DFT results

| Crystal | Symmetry | System | Theory | Remark | Result |
|---|---|---|---|---|---|
| magnesium manganese antimonide Mg5MnSb4 | P3m1 | - | r2SCAN+rVV10 | - | constant-volume specific heat (Cv, 298 K) 0.357 J/g·K |
| stillwellite-type LBGO | P31 | - | DFT-r2SCAN | - | heat capacity per unit mass at 300 K 0.443 J/g·K |
| Sr2AlNbO6 | Fm-3m | at 300 K | DFT-r2SCAN | - | phonon frequency below which 50% of the heat is carried 139 cm⁻¹; phonon frequency below which 90% of the heat is carried 377 cm⁻¹ |
| Ge5Te4Se | C2/m | - | r2SCAN + SOC | The undoped crystal's own electrons and holes change the coefficient by 10 μV/K or more up to 10¹⁸ per cm³ at 300 K, up to 10¹⁹ at 600 K and up to 10²⁰ at 900 K, and the second set's often at heavier doping and lower temperature too. Those values hang on the gap, and on giving electrons and holes the same relaxation time. r2SCAN usually makes a gap too narrow. HSE06 gives these bands a gap of 0.28 eV | intrinsic S(300 K) along the σ_max axis 125 μV/K; intrinsic S(600 K) along the σ_max axis 105 μV/K; intrinsic S(900 K) along the σ_max axis 74 μV/K; S (undoped, second-best conducting axis, 300 K) 91 μV/K; S (undoped, second-best conducting axis, 600 K) 49 μV/K; S (undoped, second-best conducting axis, 900 K) 53 μV/K |
| type-I clathrate Si | Pm-3n | - | DFT-r2SCAN | - | root-mean-square displacement of Si along one axis at 298 K 0.078 angstrom |
| PtBe5 | F-43m | - | HSE06 + SOC | - | undoped electrical conductivity over relaxation time at 300 K 0.016 ×10¹⁸ per Ω m s; undoped electrical conductivity over relaxation time at 600 K 1.1 ×10¹⁸ per Ω m s; undoped electrical conductivity over relaxation time at 900 K 5.3 ×10¹⁸ per Ω m s |
| gallium aluminum nitride GaAl3N4 | Pmn21 | - | DFT-r2SCAN | signs depend on the cell's orientation | ionic Pockels coefficient r33 1.43 pm/V; ionic Pockels coefficient r23 -0.74 pm/V; ionic Pockels coefficient r13 -0.74 pm/V; ionic Pockels coefficient r42 -0.49 pm/V; ionic Pockels coefficient r51 -0.48 pm/V |
| ilmenite-type potassium metaantimonate | - | - | DFT-r2SCAN | - | root-mean-square displacement of potassium along the c axis at 298 K 0.104 angstrom; r.m.s. amplitude of thermal vibration of K transverse to the c-axis at T = 298 K 0.117 angstrom; root-mean-square displacement of antimony along the c axis at 298 K 0.082 angstrom; r.m.s. amplitude of thermal vibration of Sb transverse to the c-axis at T = 298 K 0.067 angstrom; root-mean-square displacement of oxygen along the c axis at 298 K 0.095 angstrom; r.m.s. amplitude of thermal vibration of O transverse to the c-axis at T = 298 K 0.093 angstrom |
| intermetallic CaGa4 | C2/m | - | DFT-r2SCAN | - | high-energy cut-off of the phonon spectrum 32 meV |
| Ba2FeTaO6 | Fm-3m | - | r2SCAN+U | - | phonon free energy at 50 K 55 meV/atom; phonon free energy at 100 K 54 meV/atom; phonon free energy at 200 K 42 meV/atom; phonon free energy at 298 K 23 meV/atom; phonon free energy at 600 K -76 meV/atom; phonon free energy at 1000 K -264 meV/atom |
| Y2Ag2Se3S | Cm | - | DFT-r2SCAN | - | highest polar LO phonon frequency 300 cm⁻¹ |
| YIn(BO3)2 | R-3 | - | DFT-r2SCAN | without LO-TO splitting | maximum zone-center phonon frequency (no LO-TO splitting) 1238 cm⁻¹ |